{"formula": "HNEtMe adsorbed on amorphous SiO2 with 4.1 OH per nm²", "case": "molecular adsorbate, areal density 0.69 nm⁻²", "xc": "r2SCAN+rVV10", "remark": "this method missed its lab check; one small patch, and a learned potential made the glass; the surface is metastable, as it has a lower form; at best metastable, as a reacted form is lower in r2SCAN+rVV10", "adsorption energy (negative if bound) [eV]": -1.07}